Simulation summary

[ωB97X-D3(BJ)] gas-phase ligand exchange Cu(P(CH3)3)(acac) + Al(CH3)3 → Cu(P(CH3)3)(CH3) + Al(acac)(CH3)2, acac: acetylacetonate: d(Cu–C) of the new bond in the first product = 1.94 angstrom, Mayer bond order (MBO) of the newly formed Cu–C bond in the first product = 1.05, Hirshfeld charge q(Cu) in the first product = 0.18 e, Al-O distance (new bond, second product) = 1.85 angstrom, Mayer bond order between the newly bonded Al and O atoms in the second product = 1.34, Al Hirshfeld charge (product 2) = 0.50 e